r2SCAN+U predicts that Cu2MoO5 (P21/c) has a density of 4.68 g cm⁻³ and a signed distance to the hull of all other phases (positive above) of 35 meV/atom.